Computed values

- Sr2Sc (#139): HISS (remark: doubtful) density of states within about 0.2 eV of the Fermi energy 1.248 states/eV per atom
- Ti2AlN (#194), under uniaxial strain of +1% in the [1-100] direction: TPSS density of states within about 0.2 eV of the Fermi energy 0.467 states/eV per atom
- W2MoSnC4 (P3m1): HSE12s+SOC density of states within about 0.2 eV of the Fermi energy 0.272 states/eV per atom
- Cu2NiIn (#123): GGA-PBEsol density of states within about 0.2 eV of the Fermi energy 0.485 states/eV per atom, average Fermi velocity 5.883 10⁵ m/s, G_H 51.28 GPa, VRH Young's modulus 138.0 GPa, elastic stiffness constant C11 186.5 GPa, elastic stiffness constant C12 144.0 GPa